RbCdF3 (space group Pm-3m) (-2.25% biaxial strain in the (110) plane) was studied in PBE, where its electron band mass equals 0.43 m0. AlInSb2 (space group #156) (biaxial ε∥ = -0.5%, (0001) plane) was studied in LDA, where its electron band mass equals 0.03 m0.